Computed values

compound  space group  case  functional  r2SCAN-calculated adsorption energy E_ads for CO [eV]
trigonal WTi2  #164  (01-11) surface plane  r2SCAN  -3.251
GdRu2Si2  I4/mmm  (001) surface  r2SCAN  -1.097